Computed values

crystal; case; theory; shortest Te-O distance (center to ligand) [Å]; longest Te-O distance (center to ligand) [Å]; O-Te-O angle [degrees]
gaseous TeO(OH)⁻; singlet, anion of: hydroxooxotellurium; ωB97X-D3(BJ); 1.849; 2.032; 103